formula, symmetry, system, functional, remark, result
subsurface C interstitial in TiN(100), -, "C coverage of 1.4 atoms/nm², most favorable site at most 2.15 Å beneath the surface", BEEF-vdW on rescaled rev-vdW-DF2 geometries, "the same calculation in rev-vdW-DF2 missed its lab check on pure metals; a host atom moved far off its site; reference state: run without spin, though it may be magnetic", energy relative to C on the surface -0.77 eV
clean (001) face of HfO2 in the monoclinic phase, -, "O atom (in HO2; bonded to H and O, and to Hf of the surface; donating an H bond to O) of reacted H2O2 (split into HO2 (on Hf) and H (on O)), coverage = 0.95/nm2", HSE06 ΔSCF on r²SCAN+rVV10 geometries, "its lab check passed, but had no case like this; the surface is metastable, as it has a lower form; other products may be lower; less sure, as electrons probably drifted into a level that the hole pulls down", "core-level O 1s binding energy (from the vacuum level of the adsorbate-free surface, calibrated to one measured line) 539.22 eV; core-level O 1s binding-energy shift (relative to the substrate's own line) 3.18 eV"
a-InGaO (In:Ga = 2:1), -, "O atom (bonded to 2 In and 1 Ga; 3.87 Å from the defect) at an O vacancy (charge +2; the missing O was bonded to 3 In and 1 Ga; nearest metals In at 2.3 Å, Ga at 2.4 Å, In at 2.5 Å, In at 3.2 Å and Ga at 3.5 Å)", LAK on r²SCAN geometries, such values missed their lab check; a learned potential made the glass, quadrupole coupling C_Q of ¹⁷O 4.54 MHz
an extra Rh atom in amorphous GeSe, -, "charge +2, Fermi level at mid-gap, mean over cells' lowest sites", r²SCAN, not checked against measurements; a learned potential made the glass, solution energy (against bulk Rh) -0.48 eV; solution energy (against a free Rh atom) -5.89 eV
intermediate in the gas-phase ligand-exchange reaction NbI5 + BCl3 → NbClI4 + BCl2I, -, "on the singlet surface, new bonds made with the old ones still present", ωB97X-D3(BJ), -, B-I distance (bond that the reaction forms) 2.34 Å; B-I Mayer bond order (bond that the reaction forms) 0.73
OsAl, "Pm-3m, no. 221", "vacancy-assisted In migration, Os-substitutional, in a pair with V_Os, rich limits at Δμ_i = 0 or zero vacancy formation energy, whichever is reached first, without other compounds", RPBE on r²SCAN geometries, the same calculation in r2SCAN missed its lab check; an upper bound; diffusion in real samples may be far faster, activation energy of diffusion with equilibrium vacancies (Os-rich) 3.89 eV; activation energy of diffusion with equilibrium vacancies (Al-rich) 3.17 eV
gallium(III) phosphide, -, "substitutional Ag on the Ga site (Ag_Ga), each chemical potential set to the energy per atom of the pure element", r²SCAN with HSE06 band edges + a polaron self-interaction correction, not checked against measurements, formation energy with Fermi level in mid gap 2.41 eV; most stable charge with Fermi level in mid gap -1 e
"hydroxylated α-Al2O3(0001), with 15.3 bridging OH per nm²", -, "C atom (in a molecule with no bond to the surface; bonded to 3 H and C; one of 2 alike) of intact adsorbed Ru(EtCp)2, coverage 0.73 per nm²", PBEsol ΔSCF on r²SCAN+rVV10 geometries, not checked against measurements, core-level C 1s binding-energy shift (relative to C bonded to 3 H and C in gaseous Ru(EtCp)2) -1.01 eV